Simulation summary

Crystal  Case  Method  Remark  Result
the gas-phase dissociative ionization e⁻ + PtCl(CO)2 → Pt(CO)2⁺ + Cl + 2 e⁻  -  ωB97M-V//ωB97X-D3(BJ)  not checked against measurements  thermochemical threshold E_th(0 K) 10.85 eV
gaseous LaH2(OH)  name: dihydrido(hydroxo)lanthanum  ωB97X-D3(BJ)  -  central atom–ligand distance d(La–H) 2.156 angstrom; La–O interatomic distance 2.144 angstrom; H–La–H interatomic angle 114 degrees; ∠H–La–O 112 degrees
a-Al2O3 with an OH site density of 7.2 sites/nm²  reaction O-H* + MoCl5 → O-MoCl4* + HCl at a full inhibitor layer of aniline (bound by aniline + OH* → C6H6N* + H2O; 4.5 per nm²), less one molecule per cell,, 1.11 nm² supercell  rev-vdW-DF2//r2SCAN+rVV10  not checked against measurements; a surface atom is drawn up, over an unknown barrier; one patch of a glass that a learned potential made; the slab has a lower form  reaction energy from the separated reactants to the adsorbed products 0.83 eV; overall energy change of reaction from isolated reactants to isolated products 0.63 eV
an isolated pair of neutral Cr and Re atoms  lowest electronic state found, relative to the separate atoms  scalar-relativistic Hartree-Fock  not checked against measurements; lacks spin-orbit coupling, which matters here  pair potential V(r) at r = 1 Å 132.2 eV; pair potential V(r) at r = 1.1 Å 80.63 eV; pair potential V(r) at r = 1.2 Å 50.45 eV; pair potential V(r) at r = 1.3 Å 32.52 eV; pair potential V(r) at r = 1.4 Å 21.54 eV; pair potential V(r) at r = 1.5 Å 14.97 eV